First-principles data

## CuNaTe (space group P4/nmm, no. 129)
HSE06+D3 results
enthalpy of formation: -0.65 eV atom⁻¹

## Hf4C3 (space group C2/m)
r2SCAN+rVV10 results
V/N: 14.2 Å^3/atom